DFT results

short-circuited TiB2(0001)/HfO2(001)/TiB2(0001) capacitor with a polar Pca2_1 film and B-terminated electrodes, 8 cation monolayers, single-domain state, abrupt contacts to AlB2-type TiB2 strained onto the film, P defined relative to centrosymmetric cubic fluorite by RPBE on r²SCAN+rVV10 geometries (remark: not checked against measurements) → E_z in the film (+z along the out-of-plane polarization) 4.8 MV/cm
a shorted capacitor of wurtzite GaN (0001) between V-ended VN(111) electrodes, 8 cation planes thick, rock-salt VN strained to fit the film, single domain by LDA on r²SCAN+rVV10 geometries (remark: not checked against measurements; an interface reacted; carriers spilled into the film in r2SCAN+rVV10, so barriers and fields reflect a pinned band edge, not the interface) → E_z in the film (+z along the out-of-plane polarization) 11.0 MV/cm
a shorted capacitor of polar (Pca21) Hf0.5Zr0.5O2 (001) between W(111) electrodes, 8 cation planes thick, ordered alloy, bcc W strained to fit the film, abrupt single-domain model, polarization counted from cubic fluorite by r²SCAN+rVV10 (remark: not checked against measurements; the electrode is strained by up to 6.7%) → E_z in the film (+z along the out-of-plane polarization) 5.2 MV/cm
bottom W(110) / wurtzite Al0.67Sc0.33N (0001) / top Al(111) capacitor at short circuit, 8 cation planes thick, ordered alloy with zigzag chains of the rarer cation, bcc W and fcc Al strained to fit the film, abrupt single-domain model, polarized away from the top interface by TASK on r²SCAN+rVV10 geometries (remark: not checked against measurements; an electrode reconstructed) → E_z in the film (+z along the out-of-plane polarization) 3.1 MV/cm
a shorted capacitor of wurtzite Ga0.67Sc0.33N (0001) between Al-ended IrAl(001) electrodes, 8 cation planes thick, ordered alloy with zigzag chains of the rarer cation, CsCl-type IrAl strained to fit the film, abrupt single-domain model by LDA on r²SCAN+rVV10 geometries (remark: not checked against measurements) → E_z in the film (+z along the out-of-plane polarization) 6.2 MV/cm
parallel-plate capacitor of wurtzite-type Al0.67Sc0.33N(0001) with both Pt(111) plates grounded, 8 cation planes thick, ordered alloy with zigzag chains of the rarer cation, fcc Pt strained to fit the film, single domain, with 1/3 F added for each outermost cation at its top interface, polarized away from the top interface by PBEsol on r²SCAN+rVV10 geometries (remark: not checked against measurements; an interface reacted) → E_z in the film (+z along the out-of-plane polarization) 0.6 MV/cm
short-circuited Mo(110)/ZrO2(001)/Mo(110) capacitor with a polar Pca2_1 film, d = 8 cation planes, bcc Mo electrodes pseudomorphically strained to the film, abrupt single-domain model, fluorite-referenced polarization (cubic reference), per top-interface outermost cation −1/2 O, +1/2 N, polarization facing the top interface by RPBE on r²SCAN+rVV10 geometries (remark: not checked against measurements) → E_z in the film (+z along the out-of-plane polarization) -3.6 MV/cm
a shorted capacitor of wurtzite AlN (0001) between Pt(111) electrodes, 8 cation planes thick, fcc Pt strained to fit the film, abrupt single-domain model, with 1/3 N added for each outermost cation at its top interface, polarized toward the top interface by r²SCAN+rVV10 (remark: not checked against measurements; an electrode reconstructed) → E_z in the film (+z along the out-of-plane polarization) -2.7 MV/cm
shorted metal/ferroelectric/metal capacitor with P4mm BaTiO3 (001) on SrO-ended SrRuO3(001) (bottom) and under SrO-ended SrVO3(001) (top), 17 cation planes thick, ending in TiO2, cubic perovskite SrRuO3 and cubic perovskite SrVO3 strained to fit the film, abrupt single-domain model, polarized away from the top interface, reached by spontaneous reversal from the opposite polarity by LDA on r²SCAN+rVV10 geometries (remark: not checked against measurements; sensitive to spin; a band edge is near the Fermi level in r2SCAN+rVV10, so carriers may spill into the film) → E_z in the film (+z along the out-of-plane polarization) -1.2 MV/cm
tetragonal P4mm PbZr0.5Ti0.5O3(001) slab between two TiN(001) contacts held at the same potential, 17 cation planes thick, ending in (Zr,Ti)O2, ordered alloy, rock-salt TiN strained to fit the film, abrupt single-domain model by PBEsol on r²SCAN+rVV10 geometries (remark: not checked against measurements; the electrode is strained by up to 5.5%; carriers spilled into the film in r2SCAN+rVV10, so barriers and fields reflect a pinned band edge, not the interface) → E_z in the film (+z along the out-of-plane polarization) -1.5 MV/cm
ferroelectric orthorhombic (Pca2_1) Hf0.5Zr0.5O2(111) sandwiched between short-circuited Rh(111) electrodes, 6 cation planes thick, ordered alloy, fcc Rh strained to fit the film, abrupt single-domain model, polarization counted from cubic fluorite, with 1/2 F added for each outermost cation at its top interface, polarized away from the top interface by TASK on r²SCAN+rVV10 geometries (remark: not checked against measurements) → E_z in the film (+z along the out-of-plane polarization) 0.9 MV/cm
wurtzite Al0.86B0.14N(0001) film sandwiched between Si-terminated CoSi2(111) electrodes under short-circuit conditions, thickness 8 cation planes, zigzag-ordered alloy, fluorite-type CoSi2 electrode strained to the film, abrupt single-domain model by PBEsol on r²SCAN+rVV10 geometries (remark: not checked against measurements; the electrode is strained by up to 7.1%; an electrode reconstructed) → E_z in the film (+z along the out-of-plane polarization) 1.4 MV/cm
(001)-oriented ferroelectric PbZr0.5Ti0.5O3 film (P4mm) sandwiched between short-circuited iridium-terminated IrAl(001) electrodes, 17 cation planes thick, ending in PbO, ordered alloy, CsCl-type IrAl strained to fit the film, abrupt single-domain model by RPBE on r²SCAN+rVV10 geometries (remark: not checked against measurements; the electrode is strained by up to 5.7%) → E_z in the film (+z along the out-of-plane polarization) 0.2 MV/cm
short-circuited Mo(110)/Hf0.5Zr0.5O2(001)/Mo(110) capacitor with a polar Pca2_1 film, t = 8 cation layers, ordered alloy, bcc Mo strained to film, monodomain, abrupt interfaces, P = 0 for cubic fluorite, +1/2 N per outermost cation at top interface, P up (toward top) by PBEsol on r²SCAN+rVV10 geometries (remark: not checked against measurements) → E_z in the film (+z along the out-of-plane polarization) 0.8 MV/cm
a shorted capacitor of wurtzite Al0.86B0.14N (0001) between Mo-ended MoN(0001) electrodes, 8 cation planes thick, ordered alloy with zigzag chains of the rarer cation, NiAs-type MoN strained to fit the film, single domain by TASK on r²SCAN+rVV10 geometries (remark: not checked against measurements; the electrode is strained by up to 6.4%; an interface reacted) → E_z in the film (+z along the out-of-plane polarization) 1.1 MV/cm
Pt(001) top electrode / P4mm BaTiO3(001) / SrO-terminated SrRuO3(001) bottom electrode stack under short-circuit conditions, 17 cation planes with TiO2 terminal layers, cubic perovskite SrRuO3 plus fcc Pt taking the film's in-plane lattice constant, abrupt single-domain, final polarization downward from spontaneous switching of the opposite starting polarity by r²SCAN+rVV10 (remark: not checked against measurements; sensitive to spin; a band edge is near the Fermi level in r2SCAN+rVV10, so carriers may spill into the film) → E_z in the film (+z along the out-of-plane polarization) -0.6 MV/cm